Simulation summary

At the r2SCAN+rVV10 level, gallium antimonide (110) with a gadolinium aluminate (001) overlayer shows a work per unit area to separate the interface into two free surfaces of 0.76 J m-2, a minimum distance across the interface d_min of 1.88 Å and an interface dipole (ID) of -0.21 eV.

At the r2SCAN+rVV10 level, InGaAs₂ (112) [zincblende (110)] with a gallium arsenide (110) overlayer, coincidence cell 2 shows a reversible work per unit area to separate the interface into two free surfaces of 1.58 J m-2, a closest atomic contact across the interface of 2.46 Å and an interfacial dipole step Δ_dip of 0.09 eV.

According to r2SCAN+rVV10, rhodium trifluoride (01-12) with a lithium peroxide (0001) overlayer has a work per unit area to separate the interface into two free surfaces of 1.07 J m-2, a minimum distance across the interface d_min of 1.71 Å and an interface dipole (ID) of -4.41 eV.

According to r2SCAN+rVV10, tantalum diarsenide (10-1) with a tantalum diboride (10-11) overlayer has a work per unit area to separate the interface into two free surfaces of 1.38 J m-2, a minimum distance across the interface d_min of 2.07 Å and a contact potential difference Φ(TaB₂) − Φ(TaAs₂) of -0.57 eV.

According to r2SCAN+rVV10, InGaAs₂ (100) [zincblende (110)] with a Cu₂MgSiS₄ (110) overlayer has a work per unit area to separate the interface into two free surfaces of 0.40 J m-2, a minimum distance across the interface d_min of 2.65 Å and an interface dipole (ID) of 0.38 eV.

According to r2SCAN+rVV10, Pnma Sb2Se3(100) on Fdd2 Sr3As4(110) has a work per unit area to separate the interface into two free surfaces of 0.57 J m-2, a minimum distance across the interface d_min of 2.63 Å and an interface dipole (ID) of 0.71 eV.

At the r2SCAN+rVV10 level, zirconium dodecaboride (100) with an Y₃Ge₄ (001) overlayer shows a work per unit area to separate the interface into two free surfaces of 2.60 J m-2, a minimum distance across the interface d_min of 2.05 Å and a contact potential difference Φ(Y₃Ge₄) − Φ(ZrB₁₂) of -0.83 eV.

According to r2SCAN+rVV10, the gold (111)/anti-CdI2-type tantalum hemicarbide (01−11) interface has a reversible work per unit area to separate the interface into two free surfaces of 2.92 J m-2, an interfacial work of adhesion (bounded above by 2γ of the metal) of 2.45 J m-2, an angle of contact of 0 deg and an interlayer distance at the interface of 2.20 Å.

At the r2SCAN+rVV10 level, GST124 (0001) with a magnesium selenide (100) overlayer shows a work per unit area to separate the interface into two free surfaces of 0.32 J m-2, a minimum distance across the interface d_min of 3.42 Å and an interface dipole (ID) of 0.10 eV.

At the r2SCAN+rVV10 level, MgAg (110) with a VNi₃ (112) overlayer shows a work per unit area to separate the interface into two free surfaces of 2.94 J m-2, a minimum distance across the interface d_min of 2.43 Å and a contact potential difference Φ(VNi₃) − Φ(MgAg) of 0.98 eV.

At the r2SCAN+rVV10 level, Y(0001) on BaF2(110) (fluorite structure) (remark: this method failed a lab check: a work of adhesion's change between two substrates) shows a reversible work per unit area to separate the interface into two free surfaces of 0.78 J m-2, an interfacial work of adhesion (bounded above by 2γ of the metal) of 0.78 J m-2 and an angle of contact of 111 deg.

At the r2SCAN+rVV10 level, AlInAs₂ (100) [zincblende (110)] with an InGaP₂ (112) [zincblende (110)] overlayer, coincidence cell 4 shows a reversible work per unit area to separate the interface into two free surfaces of 1.82 J m-2, a closest atomic contact across the interface of 2.38 Å and an interfacial dipole step Δ_dip of -0.04 eV.